| formula | symmetry | system | theory | remark | defect formation energy [eV] |
|---|---|---|---|---|---|
| ordered In<sub>0.5</sub>Al<sub>0.5</sub>Sb | Pm | neutral interstitial aluminum (Al<sub>i</sub>), 48-atom supercell, elemental reference states | HSE06 | doubtful: it includes the strain energy of another functional's geometry | 2.30 |
| Pd<sub>3</sub>S<sub>4</sub> | Fd-3m | neutral sulfur on the palladium site (S<sub>Pd</sub>) (6-fold site), supercell size: 56 atoms, chemical potential limit: S-rich | r2SCAN+rVV10 | - | 1.45 |
| LaRuIrP<sub>2</sub> | P4/nmm | neutral hydrogen in an interstitial position (H<sub>i</sub>), 30-atom supercell, elemental reference states | optB88-vdW | doubtful: it includes the strain energy of another functional's geometry | 0.63 |
| PtAgF<sub>6</sub> | R-3 | neutral missing platinum atom (v<sub>Pt</sub>), 32-atom supercell, elemental reference states | PET-OMAD-S (machine-learned potential) | - | 5.83 |
| Pt<sub>4</sub>Ni<sub>3</sub>Al<sub>2</sub> | C2/m | neutral aluminum on the nickel site (Al<sub>Ni</sub>) (next to 3 Al, 3 Ni and 6 Pt), 36-atom supercell, elemental reference states | r²SCAN | - | -1.64 |
| TaVRh<sub>6</sub> | P4/mmm | neutral hydrogen in an interstitial position (H<sub>i</sub>), 32-atom supercell, elemental reference states | r2SCAN+SOC | doubtful: it includes the strain energy of another functional's geometry | 0.22 |
| Y4GaN3 | P63/mmc | neutral N interstitial, 48-atom cell, from the pure elements | PET-MAD-S 1.6 (machine-learned potential) | - | -0.31 |
| Pd<sub>5</sub>CuIn<sub>2</sub> | Pbam | neutral missing palladium atom (v<sub>Pd</sub>) (site 3 of 3), 32-atom supercell, elemental reference states | PBEsol | - | 1.45 |
| MnNi<sub>6</sub>Zn | P4/mmm | neutral missing nickel atom (v<sub>Ni</sub>) (site 1 of 2), 32-atom supercell, elemental reference states | PBEsol | - | 1.74 |
| ordered InP<sub>0.75</sub>As<sub>0.125</sub>Sb<sub>0.125</sub> | Pm | neutral missing phosphorus atom (v<sub>P</sub>) (site 6 of 6), 32-atom supercell, elemental reference states | PBEsol | - | 2.16 |
| CrAu<sub>3</sub> | I4/mmm | neutral chromium on the gold site (Cr<sub>Au</sub>) (site 2 of 3), supercell size: 32 atoms, chemical potential limit: Cr-rich | PBEsol | - | 0.95 |
| CuF<sub>3</sub> | - | neutral missing copper atom (v<sub>Cu</sub>) in a sheet, supercell size: 32 atoms, chemical potential limit: F-rich | r2SCAN+D3(BJ)-ATM | - | 2.08 |